Crystal & Space group & Functional & Remark & E_mix (ref. CdTa2O6 and CdNb2O6, both C2/m) [meV per atom] \\
\hline
monoclinic Cd1 Nb1 O6 Ta1 & Cm & DFT-LDA & doubtful: it includes the strain energy of another functional's geometry & -0.338 \\